First-principles data

Ca4Al6O13 (space group I-43m), Ca migration by the vacancy mechanism, charge: 2, path: the easiest / HSE06 on a learned potential's paths / diffusion energy barrier: 1.82 eV
Y2O3, Al migration by the interstitial mechanism, bixbyite, charge +1 / HSE06 (remark: this method missed its lab check) / Em (3D): 0.81 eV